{"compound": "α-cristobalite SiO2(101) with 4.9 single Si-OH groups per nm²", "system": "reaction O-Sb(OEt)2* + O → O-Sb(OEt)(OCHMe)* + OH (hydrogen abstraction by a radical; following O-H* + Sb(OEt)3 → O-Sb(OEt)2* + EtOH; the grafted Sb is bonded to one O of the surface), A = 1.63 nm² per surface cell", "method": "HSE06-D3(BJ)//r2SCAN+rVV10", "remark": "not checked against measurements", "energy change on going from the separated reactants to the separated products [eV]": -0.37}
{"compound": "zinc-blende GaP", "space_group": "F-43m", "system": "nearest-neighbor O_P–O_P pair, charge +2, C2v symmetry, local vibrational mode: the 5th highest of 6 found about its light atoms, shared by the defect's O and O, in a phonon gap", "method": "r2SCAN", "fraction of the mode's kinetic energy on one of the two O atoms of the defect": 0.35, "modal KE fraction on the other defect O": 0.35, "kinetic energy fraction of the mode localised on the largest contributor of the 4 Ga neighbours at 2.03 Å from the defect O": 0.03, "kinetic energy fraction of the mode localized on the 2nd largest contributor of the 4 Ga neighbors at 2.03 Å from the defect O": 0.03, "3rd highest kinetic energy distribution (KED) fraction among the 4 gallium atoms 2.03 Å from the defect's oxygen": 0.03, "mode KE fraction on one Ga at 2.03 Å from defect O (4th highest of 4 values)": 0.03}
{"compound": "SiH2I2 adsorbed on bare hexagonal La2O3(0001)", "system": "coverage 0.83 per nm², reacted: split into SiH2I (on La and O) and I (on La), 1 I-Si bond opened", "method": "r2SCAN+rVV10", "remark": "not checked against measurements; other products may be lower", "energy change on reactive adsorption of the gas-phase molecule (negative if exothermic) [eV]": -2.78}
{"compound": "wurtzite AlN", "space_group": "P63mc", "system": "interstitial O, net spin 1 μB at charge -1 and 0 μB at charge -2, in a metastable form at charge -2", "method": "DD-r2SCAN", "remark": "one charge is never the lowest (negative U); one vibration describes it poorly; such barriers missed their lab check, and real ones can be far lower", "classical barrier to electron trapping by the defect in charge state -1, from configuration-coordinate curves [eV]": 0.25, "Marcus-theory energy barrier to electron capture, initial charge -1 [eV]": 0.23, "Marcus hole-capture barrier, q = -2 [eV]": 0.46}
{"compound": "zinc-blende BP", "space_group": "F-43m", "system": "interstitial Co, charge +1, 2 unpaired electrons, no free-carrier scattering, 1e20 defects/cm³", "method": "PBEsol (partly with r2SCAN force constants) + T-matrix and Boltzmann transport", "remark": "the same calculation in r2SCAN missed its lab check on dopants that give free carriers; leaves out scattering by the defect's spin or reorientation; from a small supercell, whose images affect the defect strongly", "⟨τph-def⁻¹⟩ at 1.5 THz [ns⁻¹]": 0.16, "⟨τph-def⁻¹⟩ at 2 THz [ns⁻¹]": 0.57, "⟨τph-def⁻¹⟩ at 3 THz [ns⁻¹]": 4.5, "⟨τph-def⁻¹⟩ at 4 THz [ns⁻¹]": 34, "⟨τph-def⁻¹⟩ at 6 THz [ns⁻¹]": 140, "⟨τph-def⁻¹⟩ at 8 THz [ns⁻¹]": 84}
{"compound": "an O vacancy with 2 N in place of 2 O beside it near the interface of amorphous SiO2 on amorphous InGaZnO4 (model 2)", "system": "1.3 Å into the amorphous InGaZnO4 from interface 2", "method": "HSE06", "remark": "one site in one model; the defect moves or rebonds away from this site", "net spin magnetic moment in charge state +5 [μ_B]": 1, "highest Hirshfeld atomic spin density, on N, q = +5 [μ_B]": 0.55}
{"compound": "bare molybdenum (110) substrate", "system": "band of the symmetric C-H stretch of CH3 bonded to Ga (one mode per cell) at the reacting site after the step GaMe3 → GaMe2* + Me*, in-plane cell area of 1.1 nm²", "method": "r2SCAN+rVV10", "remark": "not checked against measurements; the product may have lower forms", "infrared intensity I⊥ (per cell, field perpendicular to the surface plane) [km/mol]": 10}
{"compound": "borosilicate glass with four B to 15 Si (modelled as Si30B8O72)", "system": "reaction Si-O + NH3 → Si-NH2 + H-O of one molecule with one Si-O bond, at one 1.61 Å bond picked as typical, with the attacked Si bonded to 4 O, and the leaving O to 2 Si at an angle of 148° to the bond", "method": "PBE0-D3(BJ) on r2SCAN+rVV10 geometries", "remark": "the glass is a bond-switching model", "computed Eg (Γ point, unreacted cell without the molecule) [eV]": 8.24, "computed Eg(Γ) of the cell in the reactant complex [eV]": 6.56, "computed supercell bandgap at the Γ point in the transition state [eV]": 7.11, "computed zone-center band gap of the reacted supercell [eV]": 7.44}
{"compound": "gas-phase dissociation BH(tBu)2⁻ → BH(tBu)⁻ + tBu", "method": "ωB97M-V//ωB97X-D3(BJ)", "remark": "not checked against measurements; a ground state's spin is unsure; more diffuse functions might bind the anion more; the ion is at best metastable", "dissociation energy at 0 K [eV]": 3.41}
{"compound": "nitrogen vacancy (V_N) in the vicinity of the Al2SiO5/GaN(0001) interface", "system": "depth 0.8 Å in GaN, interface 2 = N-polar (000-1) GaN meeting Al2SiO5, 3 Ga + 1 Si nearest neighbours", "method": "HSE06", "remark": "one site in one model", "net spin magnetic moment in charge state +3 [μ_B]": 0.00, "shortest Ga-Ga distance across the vacancy in charge state +3 [Å]": 3.77}
{"compound": "single V adatom on clean MgO(100)", "method": "transition-state theory on r2SCAN+rVV10", "remark": "this method missed its lab check on barriers; functionals disagree on its spin", "k_hop per path along the easiest direction (T = 25 °C) [s⁻¹]": 310000, "k_hop per path along the easiest direction (T = 100 °C) [s⁻¹]": 6.9e+06, "k_hop per path along the easiest direction (T = 250 °C) [s⁻¹]": 2.4e+08, "k_hop per path along the easiest direction (T = 400 °C) [s⁻¹]": 1.7e+09}
{"compound": "a-InZnO (In:Zn = 2:1)", "system": "O atom (bonded to 3 In and 1 Zn at 2.01 to 2.19 Å), no defects, quench #4", "method": "LAK on r2SCAN geometries", "remark": "such values missed their lab check; a learned potential made the glass", "¹⁷O quadrupole coupling constant (C_Q) [MHz]": 1.22}
{"compound": "pristine C54 TiSi2(001)", "system": "surface Ti atom (bonded to 8 Si, and to Si of the adsorbate; level with the adsorbate-free surface's top heavy atom; one of 2 alike) beside reacted SiCl2 (split into Si (on Si and Ti) and 2 × Cl (on Ti)), adsorption density 0.64 nm⁻²", "method": "PBEsol ΔSCF on r2SCAN+rVV10 geometries", "remark": "its lab check passed, but had no case like this; the thin slab distorts; the surface is metastable, as it has a lower form; other products may be lower", "titanium 2p3/2 core-electron binding energy shift (ΔCEBE) from the same level in the substrate [eV]": 0.50}
{"compound": "bilayer of GaSe-type GaInS2 (S-Ga-In-S from the bottom) on HfSe2 sliding from AbC AccA to AbC BaaB stacking", "system": "atomic planes listed from the bottom, A/B/C for anions, layers strained to share one in-plane unit cell", "method": "LDA", "remark": "not checked against measurements; the LDA lacks long-range dispersion", "interlayer binding energy (in AbC AccA stacking) [meV/Å²]": 10.92}
{"compound": "trigonal YOF", "system": "Ni_i", "method": "DD-RSH-CAM", "remark": "a lower state may be missing; the carriers may be the host's own; a charge may not be stable; a further charge may be stable; this method missed its lab check", "highest stable charge state [e]": 4}
{"compound": "clean ZrN(100) surface", "system": "etch step *Zr + *NH2 + HF(g) → *Zr-F + NH3(g) (HF turning NH2 into NH3; once the site has reacted with 2 HF), surface area of 1.36 nm² per cell", "method": "r2SCAN+rVV10", "remark": "not checked against measurements; a better way to the gas may need less", "overall energy barrier, desorption included (largest energy rise from any state to any later state) [eV]": 1.74}
{"compound": "Ta-for-Al substitution at the Σ11 (113) symmetric [1-10] tilt GB in Al3Sc (L1_2)", "system": "ground-state solute position, one solute per 1.11 nm² of boundary", "method": "r2SCAN", "nearest Al neighbour distance from the Ta solute [Å]": 2.86, "nearest Sc neighbour distance from the Ta solute [Å]": 2.93, "Q_Bader(Ta solute) [e]": -0.64, "Hirshfeld magnetic moment of the Ta solute [μ_B]": 0.00, "Voronoi atomic volume of segregated Ta [Å^3]": 17.9}
{"compound": "the aqueous equilibrium [WO(H2PO4)2(OH)2(H2O)] ⇌ [WO2(H2PO4)2(OH)(H2O)]⁻ + H⁺", "system": "ligand, in any protonation state: phosphate", "method": "r2SCAN-D4/SMD//B3LYP-D4 with no outer waters and a literature proton hydration energy", "remark": "the same calculation in ωB97M-V/SMD missed its lab check; the method's mean absolute error on like measurements is 4.0 log units", "pK_a at 25 °C": -4.3}
{"compound": "*Ta(CH3)3Cl2 decomposition to *Ta(CH3)2Cl2 + *CH3 over the Si-terminated (10-12) facet of TaSi2 already covered by 7.9 Cl adatoms per nm²", "system": "in-plane cell area 1.53 nm²", "method": "r2SCAN+rVV10//rev-vdW-DF2", "remark": "the same calculation in rev-vdW-DF2 missed its lab check on clean surfaces' barriers; the surface itself rearranges; counts from the reactant's rearranged layer; the top may be too high, as its layer is in a higher form than the reactant's; may include a further rebuilding of the surface; DFT didn't follow the whole path", "ETS relative to the gas-phase reactant [eV]": 0.58}
{"compound": "a Ge dangling bond (backed by three Ge) near the interface of Al2O3 on Ge(001)", "system": "0.7 Å into the Ge from interface 1, the upper (001) face of Ge against Al2O3, total charge 0, reaction: Ge-H + H′2 → Ge-H′ + HH′", "method": "HSE06", "remark": "one path at one site in one model; an end point may not be fully relaxed; the path dips below its start; not checked against measurements", "initial-state energy relative to the isolated neutral passivated site and gas-phase H2 [eV]": 0.17}
{"compound": "bare p(2×2) buckled-dimer (100) surface of silicon modified by adding 13.5 chlorine atoms per square nanometer", "system": "recoil ejection of SiCl3 from the surface, kick along the outward normal to the group SiCl3 as a whole, which has 1 Si-Si bond to the surface and whose Si lies 1.88 Å below the highest atom, 1.18 nm² cell at 0 K, one trajectory after a recoil of 3.445 eV, the departing fragment being the kicked atoms with any ligands that hung on them, less any that have broken away", "method": "r2SCAN molecular dynamics", "remark": "may be off, as the trajectory didn't conserve energy well", "rise of the departing fragment at 532.43 fs [Å]": 3.50, "rise of the departing fragment at 774.89 fs [Å]": 4.01, "rise of the departing fragment at 890.15 fs [Å]": 4.51}
{"compound": "Al-deficient site (V_Al) with 2 H added, close to the a-Al2O3/a-InGaZnO4 interface", "system": "in the amorphous Al2O3, 1.8 Å away from interface 1", "method": "HISS", "remark": "one site in one model; not checked against measurements", "reaction energy for defect passivation using H2 molecules as source or sink of atoms, Fermi level at the middle of the amorphous InGaZnO4 band gap (exothermic negative) [eV]": -6.00}
{"compound": "H3PO4-mediated W–O bond scission in the WO3 model cluster WO2(OH)-OWO2OH in water", "system": "3 extra explicit H2O, [etchant] = 1 M, incoming ligand coordinates to the metal first", "method": "PBE0-D3(BJ)/SMD//B3LYP-D4", "remark": "this method missed its lab check; the change with temperature is unreliable; the metal has fewer neighbors than in many solids, so may react far more easily than its film; the metal may hold too few waters; ωB97M-V's barriers on metals are below measured ones; forms with a further bridge, which can be much lower, were left out", "log10 of the Eyring rate constant per bond (s⁻¹) at 80 °C and 1 M etchant": 5.9, "log10 of the Eyring rate constant per bond (s⁻¹) at 160 °C and 1 M etchant": 7.0}
{"compound": "reaction HfCp2Cl2(g) + SiH3CH3(g) → HfSi(s) + 15/7 CpH(g) + 2/7 CH4(g) + 2 HCl(g)", "method": "optB88-vdW//rev-vdW-DF2", "remark": "this method missed its lab check, putting depositions too far uphill", "reaction energy without zero-point or thermal corrections [eV]": 4.42, "free energy of reaction, ΔGr, at 200 °C and a partial pressure of 1 bar for each gas [eV]": 2.73, "free energy of reaction, ΔGr, at 300 °C and a partial pressure of 1 bar for each gas [eV]": 2.40, "free energy of reaction, ΔGr, at 400 °C and a partial pressure of 1 bar for each gas [eV]": 2.07}
{"compound": "amorphous 1:3:2 indium-gallium-zinc oxide", "system": "O atom (bonded to 2 In, 1 Ga and 1 Zn; to 2 Ga and 1 Zn without the defect; 2.53 Å from the defect) at interstitial H (charge -1; as H on metal; nearest metals Ga at 1.6 Å, Zn at 1.8 Å, Ga at 3.1 Å, In at 3.2 Å and Ga at 3.3 Å)", "method": "LAK on r2SCAN geometries", "remark": "such values missed their lab check; a learned potential made the glass; usually not the lowest form at this charge", "¹⁷O quadrupole coupling constant (C_Q) [MHz]": 2.57}
{"compound": "Si0.5Ge0.5(100)-2×1 with 1 ML of Cl (one on every dimer atom)", "system": "C atom (in CH3; bonded to 3 H, and to Si of the surface) of reacted AlMe2Cl (split into CH3AlCl2 (with Cl from the slab, on Cl) and CH3 (on Si)), adsorption density 0.82 nm⁻²", "method": "r2SCAN on r2SCAN+rVV10 geometries", "remark": "one random arrangement of the alloy; other products may be lower", "C Bader charge (ground state) [e]": -0.80, "Bader charge on C in the core-hole state, including the charge of the hole [e]": -1.45, "number of electrons gained by the adsorbate on core-hole formation from Bader analysis, which overestimates the charge transfer": 0.31}
{"compound": "intermediate 1 for Si-N cleavage of SiF3-N(SiH3)2 (Si3N4 cluster model) by H3PO4 in aqueous solution", "system": "1 further explicit water, etchant at 1 mol/L, associative path; at this point: adduct", "method": "B3LYP-D4/C-PCM", "Si–N distance to the leaving group [Å]": 1.721, "Si–O distance to the incoming group [Å]": 1.844, "angle between the newly formed bond and the leaving-group bond [deg]": 90}
{"compound": "the intermediate in the aqueous cleavage of the Si-O bond of Si(OH)3-OB(OH)3⁻ (a cluster model of borosilicate glass) by H2PO4⁻", "system": "3 further explicit waters, etchant at 1 mol/L, associative path; at this point: adduct", "method": "ωB97M-V/SMD//B3LYP-D4", "remark": "continuum solvation is poor at so high a charge", "WBI(Si–O_leaving)": 0.30, "charge of the central Si in Knizia's intrinsic atomic orbital scheme [e]": 1.87, "q_IAO(leaving O) [e]": -0.74}
{"compound": "oxygen vacancy (V_O) in the vicinity of the Si2N2O/Si(001) interface", "system": "depth 0.3 Å in a-Si2N2O from interface 1, site with 2 Si bonds, Fermi level at the Si valence-band maximum, referenced to O2 molecules", "method": "HSE06", "remark": "one site in one model; not converged with the cell's size; not checked against measurements", "formation energy (q = +2) [eV]": 4.71}
{"compound": "monoclinic HfO2", "system": "nearest-neighbor H_i–Sr_Hf pair, q = 0, S = 1/2, approximately C1 symmetry", "method": "PBEsol on HSE06 geometries", "remark": "this charge is never the stable one", "total spin population on the H atoms [electrons]": 0.00, "total spin population on the Hf atoms [electrons]": -0.01, "total spin population on the O atoms [electrons]": 0.99, "total spin population on the Sr atoms [electrons]": 0.02}
{"compound": "CpH(ads) → Cp(ads) + H(ads) on Rh(100)", "method": "rev-vdW-DF2", "breaking C-H bond distance at the TS [Å]": 1.33, "TS imaginary mode frequency with a frozen slab (absolute value) [cm-1]": 449, "net atomic Bader charges summed over the adsorbate in the transition state [e]": -0.14, "ZPE correction to Ea,fwd [eV]": -0.11}
{"compound": "bixbyite In2O3", "space_group": "Ia-3", "system": "Al on In's site next to Zn on In's site, charge 0, spin 1/2, on the In site with 6 O at a mean 2.18 Å and the In site with 6 O at a mean 2.19 Å, about C1 symmetry, nucleus: In with 6 O at 2.13 to 2.27 Å, 4.89 Å from the atom with the most spin", "method": "HSE06", "remark": "a lower, rearranged state exists", "net spin within the atom's Voronoi cell [electrons]": 0.000, "PAW-sphere s spin population of the atom [electrons]": -0.001, "Nd↑ − Nd↓ in the atom's PAW sphere [electrons]": 0.001}